| Formula | Space group | Method | Remark | Formation enthalpy [eV per atom] |
|---|---|---|---|---|
| hexagonal TaHfAsP | P-6m2, no. 187 | HSE06 | doubtful: it includes the strain energy of another functional's geometry | -0.99 |
| orthorhombic PbInFe<sub>2</sub> | Imm2, no. 44 | optB88-vdW | doubtful: it includes the strain energy of another functional's geometry | 0.21 |
| orthorhombic HgCaSrF<sub>6</sub> | Imm2, no. 44 | SevenNet-0 (machine-learned potential) | - | -3.06 |
| cubic In<sub>5</sub>Sr | F-43m, no. 216 | r²SCAN | - | -0.23 |